Computed values

Compound  Symmetry  System  Theory  Remark  Result
otherwise H-passivated Si(001) 2×1 strained +3.0% in plane  -  reaction Cl* + H* → HCl(g) (recombinative desorption; both atoms leave one Si atom) with both atoms from the first of two neighbouring top atoms that aren't dimerised (SiH-Cl and SiH-H), 2.51 nm² slab cell  ωB97M-V//r2SCAN+rVV10  r2SCAN+rVV10 missed its lab check on barriers  activation barrier 2.99 eV; reverse barrier (from the adsorbed products) 0.54 eV
intermediate of the gas-phase oxygen transfer WO3 + CO → WO2 + CO2  -  2S+1 = 1, both reactant-side and product-side bonds present  ωB97X-D3(BJ)  -  entropy at 298 K and 1 bar relative to the separated reactants -145.6 J/(mol K); W-C distance (additional bond between the two reactants) 2.08 Å; W-C Mayer bond order (additional bond between the two reactants) 0.92; W-O distance (additional bond between the two reactants) 3.20 Å; W-O Mayer bond order (additional bond between the two reactants) 0.14; total Hirshfeld charge on the first reactant's atoms 0.02 e
clean Mo(110)  -  surface Mo atom (bonded to 10 Mo, and to Cl of the adsorbate; 0.1 Å above the adsorbate-free surface's top heavy atom; one of 8 alike) beside the adsorbed product of the step TiCl2* → TiCl* + Cl* (earlier: TiCl4 dissociates at its bond to Cl, then the fragment gives Cl to the face), adsorbed at an areal density of 0.89/nm²  PBEsol ΔSCF on r2SCAN+rVV10 geometries  its lab check passed, but had no case like this; the product may have lower forms  core-level Mo 3d5/2 binding energy (from the Fermi level, calibrated to one measured line) 227.76 eV; core-level Mo 3d5/2 binding-energy shift (relative to the substrate's own line) -0.13 eV
O_i in amorphous InGaZnO4 generated with a cooling rate of 270 K/ps  -  site-averaged  HSE06 (relaxed in HSE06)  a learned potential made the glass; not checked against measurements, and a related check on crystals missed; the RPA puts such levels lower in energy  transition level below conduction band (0/-2) 1.08 eV
zinc-blende boron phosphide  -  point defect Sn_P, q = -1, without phonon-carrier scattering  PBEsol (partly with r2SCAN force constants) + T-matrix and Boltzmann transport  the same calculation in r2SCAN missed its lab check on dopants that give free carriers  lattice thermal conductivity at 300 K (1e17 defects/cm³) 488 W/(m K); lattice thermal conductivity at 300 K (1e18 defects/cm³) 445 W/(m K); lattice thermal conductivity at 300 K (1e19 defects/cm³) 322 W/(m K); lattice thermal conductivity at 300 K (1e20 defects/cm³) 150 W/(m K); lattice thermal conductivity at 300 K (1e21 defects/cm³) 46.8 W/(m K)
CrB-type niobium monoboride  -  -  RPBE + Boltzmann transport  the same calculation in r2SCAN missed its lab check  phonon-limited resistivity at 295 K (along a) 13.1 μΩ cm; phonon-limited resistivity at 295 K (along b) 9.15 μΩ cm; phonon-limited resistivity at 295 K (along c) 8.56 μΩ cm; phonon-limited resistivity at 295 K (averaged over directions) 9.91 μΩ cm
the reaction C2* → 2 C* on Ru/Si-terminated CsCl-type RuSi(110)  -  -  harmonic transition-state theory on optB88-vdW//rev-vdW-DF2  the same calculation in rev-vdW-DF2 missed its lab check on barriers; the surface itself rearranges; only an estimate, as no saddle converged  log10 of the forward rate constant in s⁻¹ (200 °C) -1.0; log10 of the forward rate constant in s⁻¹ (300 °C) 1.4; log10 of the forward rate constant in s⁻¹ (400 °C) 3.1; log10 of the backward rate constant in s⁻¹ (300 °C, per site at unit coverages) 2.9
bare bixbyite Y2O3(111)  -  reaction Y(acac)3* + 3 H* (on O) → Y vacancy holding 3 H + Y(acac)3(g) at a top Y atom (originally bonded to 5 O), 1.94 nm² cell  RPBE//r2SCAN+rVV10  not checked against measurements; a state may be metastable  desorption energy of the etch product 0.76 eV
amorphous HfO2 with 6.7 OH per nm²  -  reaction O-H* + HfCp2Me2 → O-Hf(C5H5)2Me* + CH4 (HfCp2Me2 = bis(cyclopentadienyl)dimethylhafnium) at a full inhibitor layer of trimethoxy(propyl)silane (bound by Si(nPr)(OMe)3 + H* → SiC5H13O2* + CH4O; 2.5 per nm²), less one molecule per cell,, 1.19 nm² cell, gas at 10 Pa  transition-state theory on ωB97M-V//r2SCAN+rVV10  not checked against measurements; one patch of a glass that a learned potential made; with estimated vibrations  Arrhenius activation energy of the reaction from the adsorbed state (250 °C) 1.45 eV; log10 of the rate constant of the reaction from the adsorbed state in s⁻¹ (250 °C) -2.4; log10 of the reverse rate constant in s⁻¹ (250 °C) -9.5; log10 of the reaction probability per collision (250 °C) -9.8
SiOCH(CH2N(CH3)2)(CH3) adsorbed on Ni/Si-terminated NiSi(111) precovered with 7.8 O per nm²  -  simulation cell of 1.16 nm² in the surface plane  optB88-vdW//rev-vdW-DF2  the same calculation in rev-vdW-DF2 missed its lab check on clean surfaces; the surface itself rearranges; the layer rearranges into a lower form than its reference; the search may have missed a lower arrangement of the layer  formation energy (against CH4(g), NH3(g), H2O(g), SiH4(g) and H2(g)) 2.03 eV; change in adsorption energy from the clean surface (positive if weaker) 0.10 eV
sinoite (disilicon dinitride oxide)  -  interstitial Ru (Ru_i) diffusion, path: the lowest for long-range travel along one line, charge +1  HSE06 hybrid DFT  a rival form or path lies close; the supercell may bias an open shell's anisotropy; not checked against measurements  lowest principal value of the saddle's elastic dipole less the ground state's orientation average (positive if it expands the crystal) 1.8 eV; middle principal value of the saddle's elastic dipole less the ground state's orientation average (positive if it expands the crystal) 3.5 eV; highest principal value of the saddle's elastic dipole less the ground state's orientation average (positive if it expands the crystal) 9.4 eV
decomposition of chemisorbed or physisorbed CH3N(C)CH2CH to surface-bound CH3N(C)CH2C and H on Al/Co-terminated CoAl(110)  -  -  r2SCAN+rVV10//rev-vdW-DF2  the same calculation in rev-vdW-DF2 missed its lab check; the energy of spin polarization is rev-vdW-DF2's; the program warned about an electronic state; the slab's lower magnetic state isn't used  activation barrier from the adsorbed reactant 0.12 eV
β-Si3N4(0001) with 6.0 NH2 and 6.0 NH per nm²  -  band of the N-H stretch of hydrogen-bonded NH2 bonded to two Si (the higher in wavenumber of 2 such; one mode per cell) at the reacting site before the step N-MoCl4* + NH3 → N-MoCl3(NH2)* + HCl (earlier: MoCl5 binds at N-H and loses Cl as HCl; one surface proton had also moved), 1.5 nm² cell  DFT (PBEsol)  -  mean length of the stretching bonds 1.052 Å
t-zirconium dioxide  -  point defect Ga_Zr  r2SCAN with HSE06 band edges  this method missed its lab check on levels  zero phonon line (electron capture at charge 0) 4.80 eV; relaxation energy (electron capture at charge 0) 1.41 eV; mean phonon energy (electron capture at charge 0) 50 meV; lower bound on the Huang Rhys factor (electron capture at charge 0) 28.3; classical barrier to nonradiative capture (electron capture at charge 0) 2.04 eV; emission width at 300 K (electron capture at charge 0) 0.72 eV
V_N near the SiO2/GaN interface on the polar faces of GaN  -  5.9 Å into GaN from interface 2, N-face GaN (000-1) / SiO2, 4-fold Ga coordination  HSE06 hybrid DFT  one site in one model; this method missed its lab check  isotropic Ga-69 hyperfine coupling of the atom with the most spin (charge state +2) 69.7 MHz
ZrB2 (zirconium diboride)  P6/mmm  W solute, chemical potentials bounded by the elemental phases or spontaneous vacancy formation, competing compounds not considered  PBEsol on r2SCAN geometries  not checked against measurements; may not be converged with the cell's size; this route is in doubt  equilibrium activation energy of diffusion as an interstitial, from its most stable site (Zr-rich) 12.28 eV; equilibrium activation energy of diffusion as an interstitial, from its most stable site (B-rich) 15.52 eV
a-In–Ga–Zn–O with cation ratio In:Ga:Zn = 1:2:1  -  O atom (bonded to 2 Ga and 1 Zn at 1.79 to 1.96 Å), pristine structure from quench run 4  HSE06 on r2SCAN geometries  such values missed their lab check; a learned potential made the glass  quadrupole coupling C_Q of ¹⁷O 4.86 MHz
clean Ru(0001)  -  reaction Ta(NMe2)5 → Ta(NMe2)4* + NMe2* (Ta(NMe2)5 = pentakis(dimethylamido)tantalum) at a full inhibitor layer of bis(dimethylamino)dimethylsilane (bound by SiMe2(NMe2)2 → SiC6H17N2* + ½ H2; 1.9 per nm²), less one molecule per cell,, lateral cell area: 1.57 nm²  r2SCAN+rVV10  an unconfirmed saddle; the inhibitors move aside, over an unknown barrier  reacting Ta-N distance at the transition state 3.05 Å; reacting Ta-Ru distance at the transition state 2.68 Å; reacting N-Ru distance at the transition state 2.08 Å
4L MoS2 (AbA BaB AcA CaC)  -  stacking written from the bottom layer up, anion sites capitalized  HSE06 on r2SCAN+rVV10 geometries  not checked against measurements  computed band gap 1.5 eV
HfCu2P2  P-3m1  after r2SCAN structural relaxation  LAK + Boltzmann transport with a constant mean free path  not checked against measurements  transverse orbital magnetoresistance Δρ/ρ (averaged over three axes, with field times mean free path at 100 T nm) 2.7 %; transverse orbital magnetoresistance Δρ/ρ (averaged over three axes, with field times mean free path at 1000 T nm) 100 %; longitudinal orbital magnetoresistance Δρ/ρ (averaged over three axes, with field times mean free path at 100 T nm) 1.1 %; longitudinal orbital magnetoresistance Δρ/ρ (averaged over three axes, with field times mean free path at 1000 T nm) 28 %
the gas-phase dissociative ionization e⁻ + MoF(NH2) → Mo(NH2)⁺ + F + 2 e⁻  -  -  B2GP-PLYP-D3(BJ)//ωB97X-D3(BJ)  not checked against measurements  thermochemical threshold energy at 0 K 12.34 eV
gas-phase reaction Al(OEt)3 → Al(OH)(OEt)2 + C2H4  -  -  ωB97M(2)//PBE0-D3(BJ)  not checked against measurements  reaction enthalpy at 298 K 51.5 kJ/mol
Au at an Ta site in a-Ta36Si14N50  -  site-averaged  r2SCAN meta-GGA  not checked against measurements; a learned potential made the glass; the glass settled further at some sites; some hops differ from the host atom's; only 1 site gave a value; sites were chosen for an easy hop of the host's atom  binding energy to a neighbouring Ta vacancy (positive if they attract) -0.23 eV; activation energy of the vacancy hop relative to Ta's own (barrier difference less binding) -0.31 eV
acid dissociation [In(H3SiO4)(H2O)5]²⁺ ⇌ [In(H3SiO4)(OH)(H2O)4]⁺ + H⁺ in water  -  ligand, in any protonation state: silicate  PBE0-D3(BJ)/SMD//B3LYP-D4 with no outer waters and a literature proton hydration energy  the same calculation in ωB97M-V/SMD missed its lab check; the method's mean absolute error on like measurements is 4.1 log units  pKa at 25 °C 2.7